First-principles data

r2SCAN-D4//ωB97X-D3(BJ) run on gas-phase reaction Hf(CH3O)(MeCp)2(CH3) + Si(O)(OSiH3)2 → Hf(OSi(CH3)(OSiH3)2)(CH3O)(MeCp)2, second reactant: a molecular model of a silanone, which is an Si=O; surface modeled: silica (remark: not checked against measurements) finished: ΔrH(298 K) = -388.1 kJ/mol
DFT-r2SCAN run on baddeleyite-type HfO2, complex of a vacant O site and Al incorporated on the Hf sublattice, 3-fold Hf-coordinated O site, mean distance 2.08 Å, total magnetic moment 0 μB for q = +1 and 1 μB for q = 0 (remark: the host also self-traps holes; such energies were too low in their lab check) finished: vertical photoluminescence energy for hole capture at charge 0 = 2.34 eV, vertical photoionization energy for hole emission from charge state +1 = 4.55 eV
DD-PBE0 on HSE06 geometries run on MgO (Fm-3m, No. 225), complex of Ti incorporated on the Mg sublattice and Na incorporated on the Mg sublattice, charge -1, spin 1, about C2v symmetry, nucleus: O with 5 Mg at 2.07 to 2.13 Å and 1 Ti at 2.17 Å, 2.17 Å from the atom with the most spin, mean of 2 alike finished: ¹⁷O hyperfine coupling (Axx + Ayy + Azz)/3 = 1.17 MHz, electron–nuclear dipolar coupling constant T for ¹⁷O (A∥ = A_iso + 2T) = -1.70 MHz, spin-up minus spin-down electron count in the atom's Voronoi cell = 0.030 electrons
r2SCAN on r2SCAN+rVV10 geometries run on clean (111)-oriented Cu2O surface, C atom (in CH3; bonded to 3 H, and to O of the surface) of reacted GaMe3 (split into C2H6Ga (on O) and CH3O (with O from the slab, with no bond to the surface)), 0.81 nm⁻² coverage (remark: another termination may be more stable; the surface is metastable, as it has a lower form; includes a rearrangement of the slab; other products may be lower) finished: initial-state Bader charge of C (no core hole) = 0.49 e
r2SCAN molecular dynamics run on bare Al(100), one impact of a neutral 25 eV Ar atom, incident along the normal, aimed at a point 0.1 Å from the highest Al atom, on a line that passes 0.10 Å from Al at the top and 1.90 Å from Al 2.1 Å below the top, slab at 0 K, depths below the host's highest atom, negative above it (remark: one trajectory, not a mean) finished: E_kin of the slab at 1.2 fs = 0.00 eV, E_kin of the slab at 7.1 fs = 0.00 eV, E_kin of the slab at 13 fs = 0.00 eV, E_kin of the slab at 19.1 fs = 0.07 eV, E_kin of the slab at 26 fs = 5.34 eV, E_kin of the slab at 27.5 fs = 9.21 eV
r2SCAN-D4/SMD//B3LYP-D4 run on aqueous Ti(OH)F2-OTi(OH)3 + H3PO4 reaction (Ti–O cleavage, TiO2 cluster model), 3 additional explicit waters, etchant concentration 1 mol/L, via initial coordination of the entering group to the metal (remark: this method missed its lab check; the change with temperature is unreliable; the metal has fewer neighbors than in many solids, so may react far more easily than its film; the metal may hold too few waters; ωB97M-V's barriers on metals are below measured ones; forms with a further bridge, which can be much lower, were left out) finished: decadic logarithm of the Eyring–Polanyi rate per bond in s⁻¹ at 80 °C with etchant at 1 mol dm⁻³ = 4.6, decadic logarithm of the Eyring–Polanyi rate per bond in s⁻¹ at 160 °C with etchant at 1 mol dm⁻³ = 6.1
DFT-r2SCAN run on amorphous indium-gallium oxide (1:2 In:Ga), O atom (bonded to 2 In and 1 Ga; 3.12 Å from the defect) at interstitial H (charge -1; as a hydroxyl; nearest metals Ga at 2.3 Å, Ga at 2.5 Å, Ga at 2.5 Å, Ga at 2.6 Å and In at 3.0 Å) (remark: not checked against measurements; a learned potential made the glass; metals trap two of the electrons, and in HSE06 such forms are almost never as stable as charge +1; includes a lasting rearrangement of the glass; without the cell's charged background, about 0.2 eV higher per unit of positive charge; with the core hole its sign may differ) finished: initial-state contribution to the O 1s binding energy shift from the average over O atoms in the defect-free film = -0.18 eV, initial-state O 1s core-level binding energy shift relative to the same atom in the defect-free structure = -0.12 eV
optB88-vdW//rev-vdW-DF2 run on the reaction Al(acac)Cl* → AlCl* + acac* on Al/Ru-terminated RuAl(110), acac: acetylacetonate (remark: the same calculation in rev-vdW-DF2 missed its lab check; DFT didn't follow the whole path) finished: ETS − EIS, with the adsorbed reactant as initial state = 0.69 eV
LAK on r2SCAN geometries run on amorphous indium-zinc oxide (5:1 In:Zn), O atom (bonded to 3 In; 3.92 Å from the defect) at interstitial H (charge -1; as H on metal; nearest metals In at 1.8 Å, In at 2.2 Å, In at 2.8 Å, In at 3.0 Å and In at 3.3 Å) (remark: such values missed their lab check; a learned potential made the glass; the structure isn't a minimum in HSE06; usually not the lowest form at this charge) finished: ¹⁷O quadrupolar coupling constant C_Q = 2.57 MHz
r2SCAN-D4/SMD//B3LYP-D4 run on reaction of water with Ge(OH)F2-OSiH3 (SiGe oxide cluster model) that breaks the Ge–O bond in aqueous solution, pure water, 3 explicit water molecules added, via the associative pathway (remark: this method missed its lab check; in ωB97M-V/SMD it lies below a neighboring minimum, so is no barrier from that side) finished: Gibbs free energy of TS3 (2 H transfers) relative to the separated reactants at 25 °C = -7.7 kJ/mol, Gibbs free energy change at 25 °C from the separated reactants to transition state 4 (H-transfer step) = -4.7 kJ/mol
DD-PBE0 run on H_i defect in amorphous In-Ga oxide, cation ratio In:Ga = 2:1, number of atoms: 180, sample index: 3, Fermi level: CBM, reference: ½H2 (remark: a learned potential made the glass; the activation energy is too high, to judge by measurements) finished: formation energy of the most stable site plus percolation barrier for migration, charge +1 = 0.27 eV
r2SCAN-D4//ωB97X-D3(BJ) run on gas-phase dissociation AlMe2(iPr-amd) → AlMe(iPr-amd) + CH3, iPr-amd: N,N'-diisopropylacetamidinato (remark: not checked against measurements) finished: bond dissociation energy at 0 K = 3.38 eV
rev-vdW-DF2 run on ZrBr adsorbed on silicon-terminated ZrSi2(021) (lattice axes c < a < b) (remark: this method missed its lab check) finished: formation energy relative to Zr(s), HBr(g) and H2(g) = -2.80 eV
TASK on r2SCAN+rVV10 geometries run on a shorted capacitor of polar (Pca21) HfO2 (001) between Ti-ended TiN(111) electrodes, 8 cation planes thick, rock-salt TiN strained to fit the film, abrupt single-domain model, polarization counted from cubic fluorite, with 1/2 O removed and 1/2 N added for each outermost cation at its top interface, at the bottom electrode (remark: the same calculation in r2SCAN+rVV10 missed its lab check; a band edge is near the Fermi level in r2SCAN+rVV10, so carriers may spill into the film; electrons in the film probably pin an interface's barrier; includes any change in the interface's bonding) finished: ΔφBn on switching P from pointing toward the electrode to pointing away from it = -0.27 eV
DD-PBE0 on HSE06 geometries run on tetragonal SrTiO3, Ag incorporated on the Ti sublattice, charge -2, spin 1/2, about Ci symmetry, nucleus: Ti with 6 O at 1.80 to 2.02 Å, 3.89 Å from the atom with the most spin, mean of 2 alike (remark: hardly checked against measurements for such a metal; some of the distortion may be the host's own) finished: isotropic hyperfine parameter a for ⁴⁷Ti = -3.91 MHz, A_dip(⁴⁷Ti) (A∥ = A_iso + 2A_dip) = -0.92 MHz
HSE06 on r2SCAN+rVV10 geometries run on (Ba, Mo)-codoped t-ZrO2 (P42/nmc) with dopants on 6.25% and 6.25% of cation sites, respectively, zero pressure, one Zr28Ba2Mo2O64 SQS (remark: the same calculation in r2SCAN+rVV10 missed its lab check; the monoclinic phase is strongly distorted) finished: total energy difference with respect to the monoclinic polymorph = 10.2 meV per formula unit
r2SCAN+rVV10 run on α-cristobalite SiO2(101) with a single-silanol density of 4.9 nm⁻², band of the O-H stretch of weakly hydrogen-bonded OH bonded to Si (one mode per cell) at the reacting site before the step Hf-O-H* + ZnEt2 → Hf-O-ZnEt* + C2H6 (earlier: HfCl4 binds at O-H and loses Cl as HCl, then H2O replaces the grafted group's Cl with OH, releasing HCl (three times)), supercell cross-section 1.6 nm² (remark: such values missed their lab check in r2SCAN+rVV10; rough for a hydrogen-bonded group) finished: anharmonic vibrational frequency in the Morse approximation = 3586 cm^-1
G0W0@ωB97X-D3(BJ)//ωB97X-D3(BJ) run on gaseous AlMe(AsH3), name: (arsine)(methyl)aluminium finished: binding energy of occupied level 1, counted from the highest, with levels of like energy grouped = 7.4 eV
PBE0-D3(BJ)/SMD//B3LYP-D4 run on the aqueous cleavage of the Si-Si bond of Si(OH)3-SiH2CH3 (a cluster model of carbon-doped silicon) by F⁻, 3 further explicit waters, etchant at 1 mol/L, associative path (remark: this method missed its lab check; the change with temperature is unreliable) finished: decadic logarithm of the Eyring–Polanyi rate per bond in s⁻¹ at 80 °C with etchant at 1 mol dm⁻³ = -0.4
LAK on r2SCAN geometries run on amorphous In-Ga-Zn oxide (In:Ga:Zn = 3:2:1), Zn atom (bonded to 4 O; 3.69 Å from the defect) at an O vacancy (charge +2; the missing O was bonded to 1 In and 2 Ga; nearest metals Ga at 1.9 Å, Ga at 2.1 Å, In at 2.1 Å, In at 3.3 Å and Ga at 3.5 Å) (remark: such values missed their lab check; a learned potential made the glass; includes a lasting rearrangement of the glass) finished: ⁶⁷Zn C_Q = 28.9 MHz
transition-state theory on r2SCAN+rVV10 run on TiN(111), with a full layer of NH in the places of the next N, reaction N-H* + Si2Cl6 → N-Si(SiCl3)Cl2* + HCl (first ligand exchange; SiCl3 = trichlorosilyl), periodic surface cell, 0.93 nm² (remark: this method missed its lab check on barriers; a lower path may exist) finished: log10 of the rate in s⁻¹ per unoccupied site for gas-phase reactant at 1 Torr crossing the barrier at 100 °C = -11.9, log10 of the rate in s⁻¹ per unoccupied site for gas-phase reactant at 1 Torr crossing the barrier at 200 °C = -9.5, log10 of the rate in s⁻¹ per unoccupied site for gas-phase reactant at 1 Torr crossing the barrier at 300 °C = -7.9, log10 of the rate in s⁻¹ per unoccupied site for gas-phase reactant at 1 Torr crossing the barrier at 400 °C = -6.8, log10 of the rate constant in s⁻¹ from the adsorbed state at 100 °C = -6.0, log10 of the rate constant in s⁻¹ from the adsorbed state at 200 °C = -2.3
harmonic transition-state theory on RPBE//rev-vdW-DF2 run on the reaction Pt(CH2CHCH2)2* → Pt(CH2CHCH2)(CH2CHCH)* + H* on Si-terminated PtSi(011) (axes b < a < c) precovered with 3.8 N(CH3)2 per nm², 1.58 nm² cell (remark: may be too fast, as any rise to the separated fragments isn't counted) finished: log10 of the reactive sticking probability at 300 °C, assuming no blocking by the layer = -29.5
r2SCAN+rVV10 run on β-Si3N4(0001) with 6.0 OH/nm² and 6.0 NH/nm², band of the Si-O stretch of OH bonded to Si (mixed with the antisymmetric Si-N stretch of NH bonded to two Si; the lower in wavenumber of 2 such; 6 modes per cell), supercell cross-section 1.5 nm² finished: mean bond length ⟨r⟩ of the stretching bonds = 1.632 Å, Cartesian interatomic force constant along the bond = 26.0 eV/Å², share of the assigned vibration in the band = 52 %
DFT-r2SCAN run on aluminum and fluorine co-doped monoclinic Hf0.5Zr0.5O2 (P21/c) with cation-site and anion-site dopant fractions of 6.25% and 3.12% respectively, zero pressure, one Hf15Zr15Al2O62F2 SQS (remark: not checked against measurements) finished: computed bandgap (counting any defect levels) = 4.39 eV
r2SCAN+rVV10//rev-vdW-DF2 run on CH3CCH on aluminum-terminated D0₂₃-structured ZrAl3(110) (remark: the same calculation in rev-vdW-DF2 missed its lab check on binding energies) finished: Gibbs adsorption energy within the harmonic approximation at 200 °C and 10 Pa = -1.29 eV, Gibbs adsorption energy within the harmonic approximation at 300 °C and 10 Pa = -1.03 eV, Gibbs adsorption energy within the harmonic approximation at 400 °C and 10 Pa = -0.76 eV
r2SCAN with HSE06 band edges run on zircon-type ZrSiO4, S incorporated on the O sublattice (remark: the host's gap may be too narrow) finished: trap level Et − Ev (+2/0) = 1.70 eV, trap depth Ec − Et (+2/0) = 4.75 eV
DFT-r2SCAN run on non-crystalline In–Ga–Zn oxide with [In]:[Ga]:[Zn] = 1:4:1, O atom (bonded to 1 In, 1 Ga and 1 Zn; 3.58 Å from the defect) at interstitial H (charge -1; as a hydroxyl; nearest metals Ga at 2.5 Å, Zn at 2.5 Å, Ga at 2.5 Å, Ga at 2.5 Å and Ga at 2.7 Å) (remark: such values missed their lab check; a learned potential made the glass; metals trap two of the electrons, and in HSE06 such forms are almost never as stable as charge +1; includes a lasting rearrangement of the glass) finished: ¹⁷O quadrupolar coupling constant C_Q = 5.55 MHz, EFG asymmetry parameter η = 0.17
r2SCAN ΔSCF on r2SCAN+rVV10 geometries run on bare CoSi2(111) slab whose topmost trilayer is Si–Co–Si, Br atom (bonded to Si and Co of the surface; one of 2 alike) of reacted SiBr4 (split into Br2Si (on Co and Si) and 2 × Br (on Co and Si)), 0.91 nm⁻² coverage (remark: its lab check passed, but had no case like this; other products may be lower) finished: EB(Br 3d5/2) (EF = 0, calibrated to one experimental line) = 68.91 eV
rev-vdW-DF2 run on diamond(111), with one H on each top C atom, ordered monolayer of the alkyne C6H10 (C-H* + R-C≡CH → C-CH=CHR*, R = butyl), 4.56 molecules per nm², 1 per cell (remark: this kind of calculation missed its lab check; such tilts were far too large) finished: tail tilt angle θ from the surface normal = 40 deg
r2SCAN+rVV10 run on stibnite (Sb2S3), Si in an interstitial position finished: Bader charge of the Si atom in charge state +4 = 2.71 e, Bader charge of the Si atom in charge state +2 = 2.00 e, Bader charge of the Si atom in charge state 0 = 1.94 e
DFT-PBEsol run on one adsorbed Ag atom on a (110)-oriented Mo substrate compressed by 3% along both in-plane directions (remark: not checked against measurements) finished: adatom migration barrier for hopping in the most favourable direction = 0.179 eV
DFT-HSE06 run on A-La2O3, complex of Hf incorporated on the La sublattice and Hf incorporated on the La sublattice, charge +1, spin 1/2, about C1 symmetry, nucleus: Hf with 5 O at 2.02 to 2.12 Å, part of the defect and with the most spin (remark: this charge is never the stable one; the isotropic part lacks core polarization) finished: smallest-magnitude principal value of the ¹⁷⁷Hf hyperfine tensor = 5.77 MHz, intermediate-magnitude principal value of the ¹⁷⁷Hf hyperfine tensor = 6.40 MHz, ¹⁷⁷Hf principal hyperfine coupling constant (largest in magnitude) = 22.1 MHz